Crystal; Symmetry; Case; Method; Remark; Result
amorphous SiO2 with 4.1 Si-CH3 per nm²; -; one impact of a neutral 35 eV Ar atom, incident along the normal, on a line that passes 0.98 Å from H 1.2 Å above the top and 1.54 Å from H 1.4 Å above the top, slab at 0 K, depths below the host's highest atom, negative above it; r2SCAN molecular dynamics; "the total energy wasn't well conserved; one trajectory, not a mean; a learned potential made the glass"; "kinetic energy of the projectile (at 36.3 fs) 14.50 eV; kinetic energy of the projectile (at 40.5 fs) 12.90 eV; kinetic energy of the projectile (at 91.6 fs) 9.04 eV; kinetic energy of the projectile (at 221.8 fs) 1.56 eV; kinetic energy of the projectile (at 327.3 fs) 1.38 eV; kinetic energy of the projectile (at 485.2 fs) 1.12 eV"
amorphous In-Ga-O with In:Ga = 1:2; -; Ga atom (bonded to 4 O at 1.79 to 1.89 Å), quenched sample no. 7, free of defects; r2SCAN; "such values missed their lab check; a learned potential made the glass"; "quadrupole coupling C_Q of ⁷¹Ga -15.1 MHz; field-gradient asymmetry η 0.87"
silicon-rich hydrogenated amorphous silicon nitride (SiN:H) with 13% H (modelled as Si52N56H16); -; reaction Si-N + HCl → Si-Cl + H-N of one molecule with one Si-N bond, at one 1.78 Å bond picked for a low transition state, with the attacked Si bonded to 3 N and 1 Si, and the leaving N to 3 Si at angles of 103° and 113° to the bond; PBE0-D3(BJ) on r2SCAN+rVV10 geometries; the glass is a bond-switching model; "calculated gap of the cell at Γ (before the molecule comes) 3.99 eV; calculated gap of the cell at Γ (with the molecule beside it, before it reacts) 3.96 eV"
amorphous In-Zn-O with In:Zn = 1:2; -; "Zn atom (bonded to 4 O; 3.62 Å from the defect) at an O vacancy holding two H (charge +2; as one H on metal and a hydroxyl; the missing O was bonded to 2 In and 1 Zn; nearest metals Zn at 1.9 Å, In at 2.0 Å, In at 2.0 Å, In at 3.2 Å and Zn at 3.9 Å)"; r2SCAN; "such values missed their lab check; a learned potential made the glass"; "quadrupole coupling C_Q of ⁶⁷Zn 17.8 MHz; field-gradient asymmetry η 0.27"
one antimony atom on free-standing monolayer 1H-TaS₂ with oxygen in place of one sulfur of the upper face; -; TS for passing through the sheet; rev-vdW-DF2; -; shortest Sb-O distance 2.36 Å
α-Al2O3; R-3c; C on Al's site next to a vacancy of O, net spin 0 μB at charge +1 and 1 μB at charge 0, in a metastable form at charge +1; r2SCAN; "it has rearranged away from the named sites; one charge is never the lowest (negative U); such values missed their lab check"; "emission width at 0 K (electron capture at charge +1) 0.86 eV; emission width at 0 K (hole capture at charge 0) 0.77 eV"
amorphous HfO₂ with 6.7 OH/nm²; -; "band of the bend of OH bonded to two Hf (mixed with the Hf-O stretch of OH bonded to two Hf; the 5th highest in wavenumber of 5 such; 5 modes per cell) at the reacting site after the step O-H* + O-HfCl3* → (O)2HfCl2* + HCl (earlier: HfCl4 binds at O-H and loses Cl as HCl), 1.2 nm² supercell"; r2SCAN+rVV10; "such values missed their lab check in r2SCAN+rVV10; one small patch, and a learned potential made the glass; the product may have lower forms"; "harmonic wavenumber (intensity-weighted mean) 587 cm-1; harmonic wavenumber with D in place of H 467 cm-1"
bare Ta(110) substrate; -; ordered monolayer of the carboxylic acid C12H24O3 (R-COOH → RCOO* + ½ H2, R = 11-hydroxyundecyl), packing density 5.21 molecules/nm², 2 per supercell; rev-vdW-DF2; "this kind of calculation missed its lab check; a carboxylate has bent over, and binds through its carbon too"; monolayer thickness (from the uncoated surface's top atom to the molecules', not counting H) 16.9 Å